DFT results

free-standing (111) slab of monoclinic (P21/c) Hf0.5Zr0.5O2 with 8 cation layers, alternating planes of hafnium and zirconium, uptake of 4 H2O per 49 Å² cell on each face by r²SCAN+rVV10 (remark: not checked against measurements; sensitive to the arrangement of H) → average bond length of 3-fold coordinated O at the surface with the higher vacuum level 2.11 angstrom, average partial charge (Bader) of O with cation coordination number 3 at the higher-vacuum-level termination -1.31 e, average bond length of 4-fold coordinated O at the surface with the higher vacuum level 2.18 angstrom, average partial charge (Bader) of O with cation coordination number 4 at the higher-vacuum-level termination -1.35 e, average cation–OH bond length for OH coordinated to 1 cation on the higher-vacuum-level face 2.11 angstrom, average OH Bader charge on the termination with the higher vacuum level (species bound to 1 cation) -0.69 e